DFT results

SnZnAc2O6 [No. 14], Sn-119 Moessbauer spectrometry / DFT-r2SCAN / tin isomer shift referenced to SnO2 or CaSnO3 0.19 mm/s / tin quadrupole splitting Δ -0.08 mm/s / Sn-site Vzz 0.91 ×10²¹ V/m² / asymmetry parameter η of the Sn EFG tensor 0.82
SnPd8Te2 [No. 12], Sn-119 Moessbauer spectrometry / DFT-r2SCAN / tin isomer shift referenced to SnO2 or CaSnO3 1.56 mm/s / tin quadrupole splitting Δ 0.52 mm/s / Sn-site Vzz -6.02 ×10²¹ V/m² / asymmetry parameter η of the Sn EFG tensor 0.45
SnCrBa2O6 [No. 139], Sn-119 Moessbauer spectrometry / DFT-r2SCAN / tin isomer shift referenced to SnO2 or CaSnO3 0.09 mm/s / tin quadrupole splitting Δ 0.51 mm/s / Sn-site Vzz -6.16 ×10²¹ V/m² / asymmetry parameter η of the Sn EFG tensor 0.02
BaAu2SnGe [P4/nmm], 119Sn Mössbauer spectrum / DFT-r2SCAN / tin isomer shift referenced to SnO2 or CaSnO3 1.99 mm/s / tin quadrupole splitting Δ -0.35 mm/s / Sn-site Vzz 4.28 ×10²¹ V/m² / asymmetry parameter η of the Sn EFG tensor 0.00
SnTi3O [No. 221], Sn-119 Moessbauer spectrometry / DFT-r2SCAN / tin isomer shift referenced to SnO2 or CaSnO3 1.45 mm/s / tin quadrupole splitting Δ 0.00 mm/s
C13H18N2O3Sn [No. 2], Sn-119 Moessbauer spectrometry / r2SCAN+rVV10 / tin isomer shift referenced to SnO2 or CaSnO3 1.54 mm/s / tin quadrupole splitting Δ 4.24 mm/s / Sn-site Vzz -51.0 ×10²¹ V/m² / asymmetry parameter η of the Sn EFG tensor 0.14
CsCrSnS4 [Pm], 119Sn Mössbauer spectrum / r2SCAN+rVV10 / tin isomer shift referenced to SnO2 or CaSnO3 1.17 mm/s / tin quadrupole splitting Δ 0.27 mm/s / Sn-site Vzz -3.18 ×10²¹ V/m² / asymmetry parameter η of the Sn EFG tensor 0.33
SnPt5Sc6 [No. 10], Sn-119 Moessbauer spectrometry / DFT-r2SCAN / tin isomer shift referenced to SnO2 or CaSnO3 1.84 mm/s / tin quadrupole splitting Δ 0.33 mm/s / Sn-site Vzz -3.65 ×10²¹ V/m² / asymmetry parameter η of the Sn EFG tensor 0.78
SnSc6Sb5 [No. 12], Sn-119 Moessbauer spectrometry / r2SCAN+rVV10 / tin isomer shift referenced to SnO2 or CaSnO3 1.99 mm/s / tin quadrupole splitting Δ -0.08 mm/s / Sn-site Vzz 0.99 ×10²¹ V/m² / asymmetry parameter η of the Sn EFG tensor 0.08
SnZnRuCo [No. 216], Sn-119 Moessbauer spectrometry / DFT-r2SCAN / tin isomer shift referenced to SnO2 or CaSnO3 1.24 mm/s / tin quadrupole splitting Δ -0.01 mm/s / Sn-site Vzz 0.069 ×10²¹ V/m² / asymmetry parameter η of the Sn EFG tensor 0.00
SnGaZn11 [No. 12], Sn-119 Moessbauer spectrometry / DFT-r2SCAN / tin isomer shift referenced to SnO2 or CaSnO3 3.37 mm/s / tin quadrupole splitting Δ -0.11 mm/s / Sn-site Vzz 1.24 ×10²¹ V/m² / asymmetry parameter η of the Sn EFG tensor 0.41
Sn4Li3CsBr12 [No. 204], Sn-119 Moessbauer spectrometry / r2SCAN+rVV10 / tin isomer shift referenced to SnO2 or CaSnO3 4.21 mm/s / tin quadrupole splitting Δ -0.05 mm/s / Sn-site Vzz 0.61 ×10²¹ V/m² / asymmetry parameter η of the Sn EFG tensor 0.00
SnRh2LaP [No. 129], Sn-119 Moessbauer spectrometry / DFT-r2SCAN / tin isomer shift referenced to SnO2 or CaSnO3 1.67 mm/s / tin quadrupole splitting Δ 1.03 mm/s / Sn-site Vzz -12.4 ×10²¹ V/m² / asymmetry parameter η of the Sn EFG tensor 0.00
SnNi2Na3O6 [No. 2], Sn-119 Moessbauer spectrometry / DFT-r2SCAN / tin isomer shift referenced to SnO2 or CaSnO3 0.34 mm/s / tin quadrupole splitting Δ -0.58 mm/s / Sn-site Vzz 6.73 ×10²¹ V/m² / asymmetry parameter η of the Sn EFG tensor 0.53
Sn2Zn2Ba3 [No. 12], Sn-119 Moessbauer spectrometry / DFT-r2SCAN / tin isomer shift referenced to SnO2 or CaSnO3 2.02 mm/s / tin quadrupole splitting Δ -1.62 mm/s / Sn-site Vzz 18.7 ×10²¹ V/m² / asymmetry parameter η of the Sn EFG tensor 0.53
Na2SnF6 [P42/mnm], 119Sn Mössbauer spectrum / DFT-r2SCAN / tin isomer shift referenced to SnO2 or CaSnO3 -0.30 mm/s / tin quadrupole splitting Δ 0.30 mm/s / Sn-site Vzz 3.15 ×10²¹ V/m² / asymmetry parameter η of the Sn EFG tensor 0.99